Calculated properties

With DFT (PBEsol), we obtain for FeSb2 (iron diantimonide) in #58 (biaxially strained by -2.25% in the (010) plane, cell otherwise fixed) (remark: doubtful) a DOS within ~0.2 eV of EF of 0.347 states/eV per atom.
Calculations on LaB2C2 in #127 (biaxially strained by +1% in the (001) plane) with DFT (PBEsol) yield a DOS within ~0.2 eV of EF of 0.207 states/eV per atom.
With LAK, we obtain for HfZr3N4 in #12 a DOS within ~0.2 eV of EF of 0.302 states/eV per atom.
With TPSS, we obtain for gamma-titanium monohydride in #131 (biaxially strained by -1.2% in the (001) plane) (remark: doubtful: the k-mesh, or the interpolation on it, may be too coarse) a DOS within ~0.2 eV of EF of 0.535 states/eV per atom.
Calculations on HfTaCN in #160 with PBEsol+SOC yield a DOS within ~0.2 eV of EF of 0.286 states/eV per atom and an average band velocity magnitude at EF of 7.857 10⁵ m/s.
Calculations on LiHf5 in P-62m with rSCAN yield a DOS within ~0.2 eV of EF of 1.070 states/eV per atom.
Calculations on WC-type niobium mononitride in #187 ([1-100], [11-20] shear strain component = +3.6%) with optB88-vdW yield a DOS within ~0.2 eV of EF of 0.112 states/eV per atom, a total energy per atom referenced to zero strain of 8.065 meV/atom and a shear stress component of 6.627 GPa.
Calculations on TiSi (titanium monosilicide) in #65 ([010], [001] shear strain component = +2.25%) with DFT (PBEsol) yield a DOS within ~0.2 eV of EF of 0.554 states/eV per atom, an average band velocity magnitude at EF of 4.412 10⁵ m/s, a total energy per atom referenced to zero strain of 0.065 meV/atom and a shear stress component of 0.181 GPa.